DFT results

Sr2Pt3Zn4Ga (space group P-4m2) by DFT (r2SCAN) -> mean Bader effective charge Q_B of Sr 1.42 e, mean Bader effective charge Q_B of Pt -1.25 e, mean Bader effective charge Q_B of Zn 0.23 e, mean Bader effective charge Q_B of Ga -0.01 e
BaCoV2O8 (space group P-3) by r²SCAN+U -> mean Bader effective charge Q_B of Ba 1.68 e, mean Bader effective charge Q_B of Co 1.79 e, mean Bader effective charge Q_B of V 2.27 e, mean Bader effective charge Q_B of O -1.00 e
Sr3Sn2Bi4 (space group C2/c) by r²SCAN+rVV10 -> mean Bader effective charge Q_B of Sr 1.40 e, mean Bader effective charge Q_B of Sn -0.22 e, mean Bader effective charge Q_B of Bi -0.94 e
verneite (Na2Ca3Al2F14) by DFT (r2SCAN) -> mean Bader effective charge Q_B of Na 0.91 e, mean Bader effective charge Q_B of Ca 1.70 e, mean Bader effective charge Q_B of Al 2.63 e, mean Bader effective charge Q_B of F -0.87 e
LiTlMn2Cl6 (space group C2/c) by r²SCAN+U+rVV10 -> mean Bader effective charge Q_B of Li 0.90 e, mean Bader effective charge Q_B of Tl 0.76 e, mean Bader effective charge Q_B of Mn 1.43 e, mean Bader effective charge Q_B of Cl -0.75 e
Mn2SiB2 (space group Cmmm) by DFT (r2SCAN) -> mean Bader effective charge Q_B of Mn 0.62 e, mean Bader effective charge Q_B of Si 0.46 e, mean Bader effective charge Q_B of B -0.85 e
La3GeTe2 (space group Immm) by r²SCAN+rVV10 -> mean Bader effective charge Q_B of La 1.55 e, mean Bader effective charge Q_B of Ge -1.91 e, mean Bader effective charge Q_B of Te -1.37 e
RbGeTaSe5 (space group P-1) by r²SCAN+rVV10 -> mean Bader effective charge Q_B of Rb 0.84 e, mean Bader effective charge Q_B of Ge 1.00 e, mean Bader effective charge Q_B of Ta 1.95 e, mean Bader effective charge Q_B of Se -0.76 e